Calculated properties

Q: What does transition-state theory on r2SCAN+rVV10 give for one N2 molecule in hydrogenated amorphous carbon with 36 atomic percent hydrogen (simulated as C96H54) (closest guest–host pair N···H at 1.89 Å, in one cell's bottleneck centred 1.81 Å from the nearest atom of the glass without the guest) (remark: not checked against measurements; the glass is a bond-switching model; for the intact gas, which may also react with the glass; uncertain by an order of magnitude or more; a real film may be far more permeable)?
A: The cell-specific log10 permeability (mol/(m s Pa), dilute gas, T = 25 °C) is -36.4, the cell-specific log10 permeability (mol/(m s Pa), dilute gas, T = 200 °C) is -28.5 and the cell-specific log10 permeability (mol/(m s Pa), dilute gas, T = 400 °C) is -24.4.

Q: What does CCSD(T)//ωB97X-D3(BJ) give for the gas-phase dissociative electron attachment e⁻ + ReOF → ReF + O⁻ (remark: not checked against measurements; some of this molecule's thresholds have a large triples correction; a ground state's spin is unsure)?
A: The 0 K thermochemical threshold energy is 5.24 eV.

Task: estimate the HSE06 on r2SCAN geometries result for Ge (Fd-3m) with B on 1.85% of the Ge sites (8.1×10²⁰ cm⁻³) (periodic array of neutral dopants, at the undoped r2SCAN lattice, no spin-orbit coupling, conduction band edge taken at L) (remark: not checked against measurements).
Answer: Fermi level penetration into the valence band (rigid bands of the pure host, same hole density) 0.358 eV and DOS at the Fermi level in the rigid-band approximation (undoped host, same hole density) 3.7e+21 per eV per cm³

Q: What does ωB97X-D3(BJ) give for the gas-phase oxidative addition IrCp + SiH2Cl2 → IrH(SiHCl2)Cp?
A: The Ir partial charge in the first reactant (Hirshfeld scheme) is 0.05 e, the Si–H interatomic distance for the bond undergoing reaction in the second reactant is 1.47 Å, the MBO of the reacting Si–H bond in reactant 2 is 0.94 and the Hirshfeld atomic charge q(Si) in the second reactant is 0.35 e.